{"formula": "POIBr2", "sg": "P-1, no. 2", "xc": "hybrid DFT (HSE06)", "computed smallest direct gap [eV]": 3.78}
{"formula": "ZrTiN2Cl2", "sg": "Pmm2, no. 25", "xc": "DFT (PBE)", "ΔEf [eV per atom]": -1.66}
{"formula": "GdMg4Pd5", "sg": "P4/m, no. 83", "xc": "DFT (r2SCAN)", "ΔEf [eV per atom]": -0.71}
{"formula": "MgBe2N2", "sg": "I4/mcm, no. 140", "xc": "hybrid DFT (HSE06)", "computed smallest direct gap [eV]": 3.96}